First-principles data

When the fifth transition state in the aqueous cleavage of the Si-N bond of Si(NH2)2(OH)-NHSiH3 (a cluster model of silicon nitride) by water (helped by H2SO4) (3 further explicit waters, etchant at 1 mol/L, its parts already together, associative path; at this point: Si-N breaks) is calculated with B3LYP-D4/C-PCM, the Si(central)–N(leaving) bond length is 3.219 Å and the imaginary frequency (absolute value) is 73 cm⁻¹.